Simulation summary

Compound & Space group & Case & Method & Remark & Result \\
\hline
Co2Sc5(001) & No. 15 & 6.3 Å thick layer & r²SCAN+rVV10 & doubtful: it includes the strain energy of another functional's geometry & surface energy 1.62 J m-2 \\
CuMgP(001) & No. 129 & 6.1 Å thick layer & sX-LDA & - & theoretical Eg (direct) 0.667 eV \\
LuS2 & No. 12 & - & DFT-PBEsol & - & K0 80 GPa \\
ZrHf2Se4Te2 & No. 8 & two-dimensional crystal, 2-layer & TASK & doubtful & ionization potential (IP) 5.11 eV \\